Calculations on the (11-20) face of AcKSeTe in R3m, No. 160 (7.0-Å-thick slab) with HSE06 yield an electron affinity of 2.26 eV.